DFT results

HSEsol predicts that Ge substituting for Sn in La5AuSn2 (Pbam) (1 in 8) has a DOS within ~0.4 eV of EF of 0.665 states/eV per atom.